Simulation summary

crystal & symmetry & theory & result \\
\hline
Ba2N2I & C2/c & HSE06 & sizes of the largest moments within atomic spheres (N) 0.12 μB \\
cesium titanium tin chloride CsTiSnCl$_{6}$ & C2 & HSE06 & sizes of the largest moments within atomic spheres (Ti) 0.82 μB \\